Computed values

La2Ru2Al (Immm), (100) surface, 8.0 Å film; MVS; WF 3.1 eV
trigonal ScHf₂N₃(101̄0) surface (P3̄m1), 8.2 Å film; SOGGA; WF 4.1 eV
monoclinic W₃Al₈(100) surface (C2/m), 4.5 Å film; PBEsol; WF 4.1 eV
Sc2In2GaN5 (C2/m), (100) surface, 9.2 Å film; BLYP; WF 4.6 eV
Ni3CuAl3 (R3m), (11-20) surface, 4.0 Å film; PBEsol; WF 4.4 eV
VWRu, (100) film, about 8 Å thick, with Os for the outermost Ru; vdW-DF3-opt2; WF 4.4 eV
tetragonal Zr₄PtCu(110) surface (P4/mmm), 4.6 Å film; optB88-vdW; WF 4.0 eV
trigonal In₂AlAs₃(101̄0) surface (P3̄m1), 13.6 Å film; LDA; WF 4.5 eV
TiAg4 (I4/m), (100) surface, 9.6 Å film; r²SCAN+SOC; WF 4.4 eV
orthorhombic AgCuAu₂Sn₂(001) surface (Immm), 13.5 Å film; rev-vdW-DF2; WF 4.5 eV
monoclinic BaPdIn(110) surface (C2/m), 8.8 Å film; r2SCAN; WF 3.5 eV
tetragonal Mg₃Ge₂(100) surface (P4₃2₁2), 8.0 Å film; TM; WF 3.8 eV
orthorhombic Mn₃Al₂B₂(100) surface (Cmmm), 5.7 Å film; mTASK (remark: doubtful: the cells may differ in a second way, such as a distortion that only some of them made, so their differences needn't come from the stated change); WF 3.7 eV
hexagonal BaPtBi(112̄0) surface (P6₃/mmc), 9.4 Å film; v2-sregTM; WF 3.6 eV
tetragonal TaRh₅Ga₄(110) surface (P4/mmm), 4.1 Å film; r2SCAN; WF 4.6 eV
tetragonal Mn₂Fe₅Al(100) surface (I4/mmm), 7.7 Å film; HISS (remark: doubtful); WF 4.5 eV